compound	symmetry	system	method	remark	result	experimental value
AlRbSiO4	P6_3, hexagonal	-	GGA-PBE	doubtful	hole mass (harmonic mean over directions) 1.931 m_e	-
SnSSe	-	ultrathin sheet, uniaxial Δa/a_0 = +1.2%, with a the shortest lattice vector	GGA-PBEsol	-	hole mass (harmonic mean over directions) 0.355 m_e; energy relative to the unstrained cell 1.086 meV/atom; uniaxial stress, positive in tension 0.739 N/m	-
Ge3Si3N8	P3	+3% biaxial strain in the (11-20) plane, other dimensions held	GGA-PBEsol	-	hole mass (harmonic mean over directions) 1.499 m_e; mean in-plane stress, positive in tension 13.08 GPa	-
Pb2SnTiO6	P21/c	-	GGA-PBEsol	-	hole mass (harmonic mean over directions) 0.743 m_e	-
SnSi5C6	P3m1, trigonal	-	GGA-PBE	-	hole mass (harmonic mean over directions) 0.607 m_e	-
ferroelectric orthorhombic HfO2	-	-2% isotropic strain within the (001) plane	GGA-PBE	-	hole mass (harmonic mean over directions) 2.086 m_e; energy relative to the unstrained cell 13.72 meV/atom; mean in-plane stress, positive in tension -9.761 GPa	-
Sc4InN5	R-3m	-	GGA-PBEsol	-	hole mass (harmonic mean over directions) 0.382 m_e	-
GeSiC2	P-4m2	-2.25% biaxial strain in the (001) plane, other dimensions held	PBE+D3	-	hole mass (harmonic mean over directions) 0.432 m_e	-
Ti3SrBa2O9	Amm2, orthorhombic	-	vdW-DF-cx	doubtful	hole mass (harmonic mean over directions) 1.368 m_e	-
Ti2SrBaO6	Pmm2, orthorhombic	ε_[100] = +0.75%, uniaxial	GGA-PBEsol	doubtful	hole mass (harmonic mean over directions) 1.134 m_e	-
ordered MoS1.75Se0.25	Cm, monoclinic	-	PBE+D3(BJ)	-	hole mass (harmonic mean over directions) 0.732 m_e	-
alpha-rhombohedral B	-	-	WC	-	hole mass (harmonic mean over directions) 0.281 m_e	B (β-rhombohedral, R-3m): hole mass 1.8 m_e